r2SCAN ΔSCF on r2SCAN+rVV10 geometries gives an O atom (bonded to H and O; donating an H bond to O) of intact adsorbed H2O2 on dried amorphous SiO2, with strained, exposed Si and 1.4 free OH per nm² (coverage 0.69 per nm²) (remark: not checked against measurements; one small patch, and a learned potential made the glass; the surface is metastable, as it has a lower form) an initial-state part of the O 1s shift (relative to O bonded to H and O in gaseous H2O2) of 1.08 eV.
HSE06 hybrid DFT gives a Cu-for-Al substitution (CuAl) in α-Al2O3 (charge 0, spin 1, about C3 symmetry, nucleus: Al with 6 O at 1.86 to 1.97 Å, 2.64 Å from the atom with the most spin) (remark: the isotropic part lacks core polarization) an a_iso(²⁷Al) of -3.79 MHz and a ²⁷Al anisotropic hyperfine constant b (A∥ = a + 2b) of 0.69 MHz.
GGA-PBEsol gives randomly distributed H_C substitutional defects in TaC [Fm-3m, No. 225] (C-site fraction 24%, overall site fraction 12.0/100) a root-mean-square displacement of atoms from their ideal lattice positions of 0.06 Å and a largest principal strain against the perfect crystal at equal volume (in any cell, uncertain by up to 2 points) of 0.2 %.
scalar-relativistic r2SCAN predicts that the isolated neutral He–Lu diatomic system (lowest electronic state found, unrestricted calculation) has a ⟨S^2⟩ at 0.1 Å separation of 4.26, a ⟨S^2⟩ at 0.125 Å separation of 4.24, a ⟨S^2⟩ at 0.15 Å separation of 4.19, a ⟨S^2⟩ at 0.2 Å separation of 4.04, a ⟨S^2⟩ at 0.25 Å separation of 3.93 and a ⟨S^2⟩ at 0.3 Å separation of 3.77.
a collision-limit estimate on PBE0-D3(BJ) gives the gas-phase reaction MoCpMe(CO)3 → MoCpMe(CO)2 + CO (remark: not checked against measurements) a log10 of the upper limit to the high-pressure-limit rate constant (s⁻¹) at 200 °C of -0.7, a log10 of the upper limit to the high-pressure-limit rate constant (s⁻¹) at 300 °C of 2.6 and a log10 of the upper limit to the high-pressure-limit rate constant (s⁻¹) at 400 °C of 4.9.
PBE0-D3(BJ) on r2SCAN+rVV10 geometries gives the reaction Hf-O + NH3 → Hf-NH2 + H-O of one molecule with one Hf-O bond in a-HfO2 (at one representative 2.2 Å Hf–O bond, attacked Hf coordinated by 6 O, leaving O by 4 Hf at 99°, 102° and 105° to that bond) (remark: not checked against measurements; a learned potential made the glass; other bonds change too; the search is unsure in glasses with a metal) a pre-reactive complex energy relative to the separated reactants (free molecule and empty glass) of -0.60 eV.
r2SCAN+rVV10 gives MeSH adsorbed on bare Cu(111) (coverage 1.14 × 10¹⁴ cm⁻², molecular state) a Bader net charge on the adsorbed molecule or its fragments of 0.09 e and a ΔWF on adsorption of -0.98 eV.
rev-vdW-DF2 gives H* + WCl6* → HCl* + WCl5* on Si-terminated tetragonal WSi2(112) (remark: this method missed its lab check; only an estimate, as no saddle converged) a transition-state energy relative to the separately adsorbed reactants of 1.25 eV.
ωB97M-V//ωB97X-D3(BJ) gives the gas-phase dissociative ionization e⁻ + MgMe(NH2) → MgMe⁺ + NH2 + 2 e⁻ (remark: not checked against measurements) a thermodynamic threshold energy at 0 K of 10.20 eV.
transition-state theory on optB88-vdW//r2SCAN+rVV10 predicts that the reaction [C4H10O3P]H* + MoO2Cl2 → [C4H10O3P]MoOCl2(OH)* at a full inhibitor layer of butylphosphonic acid (bound by BuPO3H2 + OH* → PC4H10O3* + H2O; 4.5 per nm²), less one molecule per cell, on hydroxylated monoclinic ZrO2 (-111) surface with a bridging OH density of 4.5 nm⁻² (surface cell area 1.33 nm², p = 10 Pa) (remark: not checked against measurements; an unconfirmed saddle; the reference layer relaxed to a lower form; with estimated vibrations) has a common logarithm of the forward reaction rate coefficient (per second, from the adsorbed state) at 400 °C of 3.6.
RPBE//rev-vdW-DF2 gives hfac* + CH3OH* → Hhfac* + CH3O* on Rh(211) (Hhfac: hexafluoroacetylacetone (enol), hfac: hexafluoroacetylacetonate) (remark: not checked against measurements) a reaction energy for separately adsorbed reactants and products of -0.63 eV.
LAK on r2SCAN geometries gives GaAs (F-43m) with Ge replacing 1.56% of the Ga atoms (3.4×10²⁰ cm⁻³) (periodic neutral impurities, r2SCAN lattice of the undoped host, spin-orbit coupling neglected) (remark: the same calculation in HSE06 missed its lab check; the sampled k-points may miss some valleys) an electron effective mass from the plasma frequency of 0.192 m_e and an ω_p (unscreened) of 1.57 eV.